crystal & symmetry & case & theory & theoretical Eg^dir [eV] & experiment \\
\hline
TiWO5 & I4mm & at 5 GPa & HSE06 & 1.985 & - \\
MgZn5S6 & P3m1 & - & HSE06@PBE & 3.517 & - \\
antifluorite Li2Te & Fm-3m & [001] axis strained uniaxially by -4.5% & GW (G₀W₀@PBE) & 4.647 & - \\
Ge3Si & P3m1 & - & PBEsol0 & 1.314 & - \\
Zr2SiGeO8 & Pmmm & - & RPBE & 1.505 & - \\
wurtzite SiC & - & [0001] axis strained uniaxially by -1.5% & GW (G₀W₀@PBE) & 4.840 & unstrained SiC (3C, F-43m): smallest direct gap 6.0 eV (298 K) \\
ilmenite MgSnO3 & - & - & HSE06@PBE & 4.307 & - \\
ScCu2InO4 & P-3m1 & - & HSE06 & 2.865 & - \\